| compound | space group | system | method | remark | result |
|---|---|---|---|---|---|
| diamond cubic Si | Fd-3m | Pt(Si)-Li(i) associate, charge -1, Cs symmetry, local vibrational mode: the only one, mainly a stretch of Si-Li | HSE06 at r2SCAN's lattice | the ground state's spin is unsure | harmonic wavenumber (64-site cell, one k-point) 540 cm-1 |
| substitutional Pt impurity at a lattice site 0.3 Å beneath the (10-11) surface of Ru | - | - | rev-vdW-DF2 | this method missed its lab check on pure metals | substitution energy (Pt taken from solid Pt, Ru returned to solid Ru) -0.73 eV; segregation energy (from the like site 4.4 Å deep, negative if this site is favored) -0.71 eV |
| cubic AlGa3P4 | P-43m | Ba(Ga) defect, ordered phase of the alloy | r2SCAN with HSE06 band edges | this method missed its lab check | transition level above valence band (+1/0) 0.35 eV; transition level below conduction band (+1/0) 1.94 eV; transition level above valence band (0/-1) 1.09 eV; transition level below conduction band (0/-1) 1.20 eV |
| 4H-SiC | P63mc | complex formed by a vanadium-for-Si substitution and a Si monovacancy, on a hexagonal Si lattice site and a quasi-cubic Si lattice site, respectively, total spin moment 1 μB in the 0 charge state and 2 μB in the -1 charge state | r2SCAN | the same atoms are lower as another defect; the spin is unsure; may be a broken-symmetry spin state; such values missed their lab check | emission width at 0 K (electron capture at charge 0) 0.33 eV; emission width at 0 K (hole capture at charge -1) 0.32 eV |
| Si–Ge bond cleavage in SiH2(OH)-GeH3 (a cluster model of SiGe) by aqueous F⁻ in the presence of NH4⁺ | - | associative mechanism, 3 additional explicit waters, preformed etchant complex at 1 mol/L | ωB97M-V/C-PCM//B3LYP-D4 | this method missed its lab check; the change with temperature is unreliable; ωB97M-V's barriers for Ge and SiGe are far above those from measured etch rates | log10 of the Eyring rate per bond in s⁻¹ (80 °C, 1 mol/L of preassociated etchant) 5.6 |
| Al(C2H5)2(MeCp) adsorbed on Al-terminated D023-ZrAl3(110) | - | - | detailed balance with unit sticking on rev-vdW-DF2 | this method missed its lab check on binding energies; some starts fell apart, so it may be short-lived | log10 of the desorption rate constant in s⁻¹ (200 °C) 5.8; log10 of the desorption rate constant in s⁻¹ (300 °C) 8.0; log10 of the desorption rate constant in s⁻¹ (400 °C) 9.5 |
| amorphous In-Ga-Zn oxide (In:Ga:Zn = 1:4:1) | - | O atom (bonded to 2 In and 1 Ga; 2.80 Å from the defect) at interstitial H (charge +1; as a hydroxyl; nearest metals Ga at 2.4 Å, Ga at 2.4 Å, Ga at 2.7 Å, In at 3.1 Å and Ga at 3.1 Å) | r2SCAN | such values missed their lab check; a learned potential made the glass | quadrupole coupling C_Q of ¹⁷O 5.11 MHz; field-gradient asymmetry η 0.78 |
| orthorhombic Si2N2O | Cmc21 | B(Si)-P(Si) associate, charge -1, spin 1/2, about C1 symmetry, nucleus: Si with 1 O at 1.63 Å and 3 N at 1.71 to 1.73 Å, 4.65 Å from the atom with the most spin | PBEsol on HSE06 geometries | this charge is never the stable one | net spin on the atom (in its Voronoi cell) 0.010 electrons |
| gaseous Ru(CNMe) | - | name: (methyl isocyanide)ruthenium | G0W0@ωB97X-D3(BJ)//ωB97X-D3(BJ) | not checked against measurements | binding energy of occupied level 1 (counted from the highest, with levels of like energy grouped) 6.0 eV; binding energy of occupied level 2 (counted from the highest, with levels of like energy grouped) 6.5 eV; binding energy of occupied level 3 (counted from the highest, with levels of like energy grouped) 6.5 eV; binding energy of occupied level 4 (counted from the highest, with levels of like energy grouped) 7.0 eV; binding energy of occupied level 5 (counted from the highest, with levels of like energy grouped) 7.3 eV; binding energy of occupied level 6 (counted from the highest, with levels of like energy grouped) 7.7 eV |
| tetragonal Al2Cu | I4/mcm | C16, tension ∥ [100], all other σ_ij = 0 | r2SCAN | this method missed its lab check | ideal tensile strength (first peak of the true stress) 11.9 GPa; ratio of the ideal strength to the Young's modulus 0.074 |
| monoclinic HfO2 | P21/c | Te on O's site, charge +1, spin 1/2, on the O site with 3 Hf at a mean 2.08 Å, about C1 symmetry, nucleus: O with 4 Hf at 2.08 to 2.33 Å, 2.84 Å from the atom with the most spin | PBEsol on HSE06 geometries | this charge is never the stable one | isotropic ¹⁷O hyperfine coupling a -7.86 MHz; axial ¹⁷O hyperfine coupling b (A∥ = a + 2b) -2.04 MHz; quadrupole coupling eQVzz/h of ¹⁷O -1.19 MHz; net spin on the atom (in its Voronoi cell) 0.016 electrons |
| uncovered monoclinic ZrO2 (-111) | - | ligand transfer O* + COF2 → O-COF* + F*, which hands F to a top Zr atom (originally bonded to 6 O), surface area of 1.33 nm² per cell | r2SCAN+rVV10 | not checked against measurements | adsorption energy before reaction (negative if bound) -1.80 eV; reaction energy (from the separated reactants to the product, at the best site found) -3.07 eV |
| Si(OH)3-NHSiH3 + H3O⁺ acid hydrolysis reaction in water (Si–N cleavage, silicon nitride cluster model) | - | cluster-continuum, 1 added explicit waters, etchant at 1 M, addition–elimination via an adduct | r2SCAN-D4/SMD//B3LYP-D4 | this method missed its lab check; the change with temperature is unreliable; with so few waters the barrier may be far off; ωB97M-V's Si-N barriers are far below those from measured etch rates | log10 of the Eyring rate per bond in s⁻¹ (80 °C, 1 mol/L of etchant) 8.4; log10 of the Eyring rate per bond in s⁻¹ (160 °C, 1 mol/L of etchant) 7.7 |
| Si3H8* on Si-terminated NiSi2(111) precovered by CO* at 7.8 nm⁻² | - | in-plane cell area 1.15 nm² | r2SCAN+rVV10//rev-vdW-DF2 | the same calculation in rev-vdW-DF2 missed its lab check on clean surfaces; the surface itself rearranges; the layer rearranges into a lower form than its reference; an adsorbed state may be short-lived; the layer has a lower arrangement that the search missed; the layer is metastable | adsorption energy (negative if bound) -0.57 eV; change in adsorption energy from the clean surface (positive if weaker) -0.06 eV |
| the reaction Al(CH3)2Cl* → Al(CH3)Cl* + CH3* on Al/Ni-terminated NiAl(110) precovered with 22.4 Ni per nm² | - | 0.94 nm² cell | harmonic transition-state theory on rev-vdW-DF2 | this method missed its lab check on clean surfaces' barriers; the surface itself rearranges; may be too fast, as any rise to the separated fragments isn't counted | log10 of the reaction probability per collision from the gas (300 °C) 0.0 |
| HfZrO4 | Pc | La on Zr's site next to Sc on Hf's site, polar orthorhombic phase, Hf and Zr in alternate (001) planes, charge -1, spin 1/2, about C1 symmetry, nucleus: O with 2 Zr at 2.04 to 2.17 Å and 1 Hf at 2.14 Å, 4.64 Å from the atom with the most spin | PBEsol on HSE06 geometries | this charge is never the stable one | isotropic ¹⁷O hyperfine coupling a -1.67 MHz; axial ¹⁷O hyperfine coupling b (A∥ = a + 2b) -4.79 MHz; quadrupole coupling eQVzz/h of ¹⁷O 0.88 MHz; net spin on the atom (in its Voronoi cell) 0.030 electrons |
| clean (111) surface of copper | - | N atom (in C6H18N3Sn; bonded to 2 C and Sn, and to Cu of the surface) of reacted Sn(NMe2)4 (split into C6H18N3Sn (on Cu) and C2H6N (on Cu)), at a coverage of 0.67/nm² | r2SCAN ΔSCF on r2SCAN+rVV10 geometries | its lab check passed, but had no case like this; other products may be lower | core-level N 1s binding energy (from the Fermi level, calibrated to one measured line) 397.90 eV |
| B–N bond breaking in the BN model cluster B(NH2)(OH)–NHB(NH2)2 by H3PO4 in water | - | 3 additional explicit waters, etchant concentration 1 mol/L, associative mechanism, alternative to the lowest-energy path located | LC-ωPBE-D3(BJ)/SMD//B3LYP-D4 | this method missed its lab check | Gibbs energy barrier at 25 °C (largest rise from the reactants or any minimum reached first) 54.3 kJ/mol |
| protolytic elimination of HF from W(OH)2F4 + H2O to form W(OH)3F3 in the gas phase | - | - | PBE0-D3(BJ)//ωB97X-D3(BJ) | the same calculation in ωB97M-V missed its lab check on transition metals' reaction enthalpies | reaction enthalpy at 298 K 19.7 kJ/mol |
| zinc-blende InP | F-43m | Sn(In)-V(In) associate, charge -2, atom: P with 1 Sn at 2.49 Å and 2 In at 2.56 Å, 2.3 Å from the defect | PBEsol ΔSCF on r2SCAN geometries | such values missed their lab check, which had only other elements; one k-point can split like atoms by about 0.3 eV | core-level P 2p binding-energy shift (relative to the perfect crystal) -0.51 eV |
| the reaction Ti(N(CH3)2)2Cl2* + H* → Ti(N(CH3)2)2Cl* + HCl* on Al-terminated Al3Ti(110) precovered with 17.1 H per nm² | - | 1.4 nm² cell | harmonic transition-state theory on RPBE//rev-vdW-DF2 | the layer rearranges into a higher form than its reference, and a lower one may exist; the search may have missed a lower arrangement of the layer; only an estimate, as no saddle converged; may be too fast, as any rise to the separated fragments isn't counted | log10 of the forward rate constant in s⁻¹ (200 °C, per site at unit coverages) -11.7; log10 of the forward rate constant in s⁻¹ (300 °C, per site at unit coverages) -7.3; log10 of the forward rate constant in s⁻¹ (400 °C, per site at unit coverages) -4.2 |
| S_Co at the Si-terminated CoSi2(111)/Ta-terminated WC-type TaN(0001) coincidence interface | - | 0.86 nm² of interface per solute atom, surface cell ratio 7:12, relative rotation 10.9°, residual TaN strain -2.2% / -2.2% | r2SCAN | not checked against measurements; an idealized interface, with no sites tried inside the TaN | segregation energy from a substitutional site in bulk CoSi2 (negative if bound) (most stable site) 0.02 eV |
| bond scission SiH3Cl* → SiH3* + Cl* on Ru/Si-terminated CsCl-structure RuSi(110) bearing 16.5 Ru per nm² | - | in-plane cell area 0.97 nm² | RPBE//rev-vdW-DF2 | the surface itself rearranges; the program warned about an electronic state; only an estimate, as no saddle converged; a reactant or product has no intact minimum | reverse activation barrier from the separately adsorbed products 2.51 eV; energy of the transition state relative to the gas-phase reactant 0.11 eV |
| SiCH3 adsorbed on Si/Ti-terminated Ti5Si3(0001) | - | - | RPBE//rev-vdW-DF2 | the same calculation in rev-vdW-DF2 missed its lab check; the program warned about an electronic state | formation energy (against CH4(g), SiH4(g) and H2(g)) 0.10 eV |
| Ru2Al3 | I4/mmm | Fe on Ru's site, rich limits set by the pure elements or spontaneous vacancies, ignoring other compounds | r2SCAN | not checked against measurements | solution energy (Ru-rich, Fe from bulk Fe) 1.40 eV; solution energy (Al-rich, Fe from bulk Fe) -0.51 eV |
| an extra Sn atom in hydrogenated amorphous silicon carbonitride (SiCN:H) with 21% H | - | charge +4, mean over cells' lowest sites | r2SCAN | the glass is a bond-switching model; charge or spin leaves the guest in some cells; the guest binds to a flaw of the glass in some cells | Bader charge of Sn 1.19 e; net spin moment 0.0 μB |
| elementary step (CH3)2NNH2* → N(CH3)2* + NH2* over Ir(111) at a (Cp) precoverage of 1.9 per nm² | - | in-plane cell area 1.61 nm² | rev-vdW-DF2 | the layer has a lower arrangement that the search missed | N-N distance in the transition state (breaking bond) 1.81 Å; magnitude of the transition state's imaginary frequency (rigid slab) 351 cm-1; net Bader charge on the adsorbate in the transition state 0.06 e; zero-point correction to the forward barrier -0.06 eV |
| gas-phase dissociative electron attachment e⁻ + Ga(OH)(Me-amd)2 → Ga(OH)(Me-amd)⁻ + Me-amd | - | Me-amd: N,N'-dimethylacetamidinato | PBE0-D3(BJ)//ωB97X-D3(BJ) | not checked against measurements | thermochemical threshold energy at 0 K 2.37 eV |
| Si0.5Ge0.5(100)-(2×1), with one F on each dimer atom | - | etch step F(g) → F (on its neighbour Si), with none of the surface's bonds parted, though Ge-Si is stretched to 3.0 Å (the first reaction of F• near the Si-Si back bond of (*GeF)(*Si)2SiF), near the site: one Si atom starts bonded to Si at 2.35, Ge at 2.39, Ge at 2.40, Ge at 2.40 Å, 1.22 nm² cell | r2SCAN+rVV10 | not checked against measurements; its electronic state is in doubt; one random arrangement of the alloy | reaction energy (from the separated reactants to the product) -3.61 eV |
| aqueous conversion of [Ce(SO3)(H2O)7]⁺ (capped square antiprismatic, doublet, ligand bound by 2 O) to [Ce(SO3)(H2O)8]⁺ (tricapped trigonal prismatic, doublet, ligand bound by 1 O) | - | balanced by liquid water; ligand, in any protonation state: sulfite | ωB97M-V/SMD//B3LYP-D4 with no outer waters | not checked against measurements | standard Gibbs energy change at 25 °C 15.4 kJ/mol |
| Ge(GeH3)2(OH)-GeH3 as a germanium cluster model, Ge-Ge bond oxidized by H2O2(aq) with HF(aq) | - | 3 additional explicit water molecules, 1 M preassociated etchant, stepwise oxidation | ωB97M-V/C-PCM//B3LYP-D4 | this method missed its lab check | Gibbs energy of the reactant complex relative to the separated reactants (25 °C) 19.6 kJ/mol; Gibbs energy of the intermediate relative to the separated reactants (adduct, 25 °C) 37.3 kJ/mol; Gibbs energy of the second transition state relative to the separated reactants (Ge-O forms, Ge-Ge breaks, O-O breaks and H transfer, 25 °C) 148.8 kJ/mol; Gibbs energy of the product complex relative to the separated reactants (25 °C) -351.1 kJ/mol |
| wurtzite ZnO | P63mc | N(O)-S(O) associate, charge 0, spin 1/2, about Cs symmetry, nucleus: Zn with 3 O at 1.96 to 1.99 Å and 1 N at 1.97 Å, 1.97 Å from the atom with the most spin, mean of 2 alike | PBEsol on HSE06 geometries | - | quadrupole coupling eQVzz/h of ⁶⁷Zn 6.58 MHz; net spin on the atom (in its Voronoi cell) 0.035 electrons |